monoclinic Mg3Pd2Ga4 [C2/m, monoclinic]
functional: r²SCAN
reflectance trough wavelength: 600 nm
R at the reflectance dip: 63 %

tetragonal CaMgZn2Al [I-4m2, tetragonal]
functional: r²SCAN
reflectance trough wavelength: 390 nm
R at the reflectance dip: 53 %

trigonal MgPd2Al2 [P-3m1, trigonal]
functional: r²SCAN
reflectance trough wavelength: 520 nm
R at the reflectance dip: 39 %

tetragonal Hf3Fe2Ir [P4/mmm, tetragonal]
functional: r²SCAN
reflectance trough wavelength: 470 nm
R at the reflectance dip: 46 %

cubic MnCo3H4 [Pm-3m, cubic]
functional: r²SCAN
reflectance trough wavelength: 400 nm
R at the reflectance dip: 48 %

orthorhombic Sr2RhCu3 [Fmmm, orthorhombic]
functional: r²SCAN
reflectance trough wavelength: 520 nm
R at the reflectance dip: 46 %

Hf5Rh4Pd [P4/mmm]
functional: r²SCAN
reflectance trough wavelength: 490 nm
R at the reflectance dip: 25 %

hexagonal LaMg5 [P6/mmm, hexagonal]
functional: r²SCAN
reflectance trough wavelength: 460 nm
R at the reflectance dip: 58 %

monoclinic SrLaI4 [C2/c, monoclinic]
functional: r2SCAN+rVV10
reflectance trough wavelength: 480 nm
R at the reflectance dip: 11 %

cubic WFe4Zn [F-43m, cubic]
functional: r²SCAN
reflectance trough wavelength: 630 nm
R at the reflectance dip: 53 %

orthorhombic MoZn5 [Cmmm, orthorhombic]
functional: r²SCAN
reflectance trough wavelength: 460 nm
R at the reflectance dip: 45 %

Hf2TiAlN [P4/mmm]
functional: r²SCAN
reflectance trough wavelength: 660 nm
R at the reflectance dip: 45 %

Ca2Ni3GaAs4 [P-4m2]
functional: r²SCAN
reflectance trough wavelength: 540 nm
R at the reflectance dip: 35 %

cubic Zr2IrCu [Fm-3m, cubic]
functional: r²SCAN
reflectance trough wavelength: 460 nm
R at the reflectance dip: 28 %

orthorhombic Ca2CuGa3 [Pmm2, orthorhombic]
functional: r²SCAN
reflectance trough wavelength: 420 nm
R at the reflectance dip: 37 %

Ba2PtIn2 [C2/m]
functional: r²SCAN
reflectance trough wavelength: 430 nm
R at the reflectance dip: 40 %

orthorhombic Sc2PtP [Amm2, orthorhombic]
functional: r²SCAN
reflectance trough wavelength: 740 nm
R at the reflectance dip: 40 %

rhombohedral La4ZnAl2 [R-3m, rhombohedral]
functional: r²SCAN
reflectance trough wavelength: 530 nm
R at the reflectance dip: 53 %

cubic BaAgSi [P213, cubic]
functional: r²SCAN
reflectance trough wavelength: 480 nm
R at the reflectance dip: 47 %

tetragonal SrCa2Ag3 [P4/mmm, tetragonal]
functional: r²SCAN
reflectance trough wavelength: 670 nm
R at the reflectance dip: 50 %

La2Zn4AlGe3 [P-4m2]
functional: r²SCAN
reflectance trough wavelength: 410 nm
R at the reflectance dip: 54 %

tetragonal SrCaMg2Bi4 [I4mm, tetragonal]
functional: r2SCAN+rVV10
reflectance trough wavelength: 700 nm
R at the reflectance dip: 24 %

rhombohedral Sc4Ni3Au [R-3m, rhombohedral]
functional: r²SCAN
reflectance trough wavelength: 500 nm
R at the reflectance dip: 33 %

monoclinic RhPt2Ge4 [C2/m, monoclinic]
functional: r²SCAN
reflectance trough wavelength: 420 nm
R at the reflectance dip: 45 %